{"compound": "(0001)-oriented Ru with a (2×2) superstructure of hcp-bound O (one O per four surface Ru atoms)", "system": "MoO2Cl2 adsorbed on a full inhibitor layer of aniline (bound by aniline → C6H6N* + ½ H2; 4.0 per nm²), less one molecule per cell,, 1.76 nm² cell", "method": "optB88-vdW//r2SCAN+rVV10", "remark": "not checked against measurements", "non-dissociative adsorption energy (negative if bound) [eV]": -1.74}
{"compound": "clean (110) facet of Mo", "system": "reaction [C4H9S]* + ZnEt2 → Et* + [C4H9S]ZnEt* (ZnEt2 = diethylzinc) at a full inhibitor layer of butanethiol (bound by BuSH → C4H9S* + ½ H2; 5.9 per nm²), less one molecule per cell,, 1.54 nm² cell", "method": "r2SCAN+rVV10", "remark": "not checked against measurements; from a constrained structure, not a true saddle; the top may be a constrained point on the way into the layer", "ΔE_TS (vs. separated reactants) [eV]": 0.05}
{"compound": "clean (110) facet of W", "system": "reaction C2H6Si* → CH3* + CH3Si* at a full inhibitor layer of dichlorodimethylsilane (bound by SiMe2Cl2 → SiC2H6* + 2 Cl*; 2.0 per nm²), 1.48 nm² cell", "method": "transition-state theory on rev-vdW-DF2//r2SCAN+rVV10", "remark": "r2SCAN+rVV10 missed its lab check on layers' densities and losses; other bonds change too; with estimated vibrations", "Arrhenius activation energy for the forward reaction (250 °C) [eV]": 0.37, "base-10 logarithm of the forward rate constant in s⁻¹ at 250 °C": 9.7, "log10(r_fwd / s⁻¹) per site at 250 °C, reverse reaction neglected": 9.7}
{"compound": "amorphous HfO2 with 6.7 OH per nm²", "system": "reaction [C3H4F3S]* + Hf(NMe2)4 → NMe2* + [C3H4F3S]Hf(NMe2)3 (Hf(NMe2)4 = tetrakis(dimethylamido)hafnium) at a full inhibitor layer of CF3C2H4SH (bound by CF3C2H4SH + OH* → C3H4SF3* + H2O; 3.3 per nm²), 1.19 nm² cell", "method": "rev-vdW-DF2//r2SCAN+rVV10", "remark": "not checked against measurements; from a constrained structure, not a true saddle; one patch of a glass that a learned potential made", "ΔE_TS (vs. separated reactants) [eV]": 1.07, "energy barrier with respect to the adsorbed state [eV]": 1.76}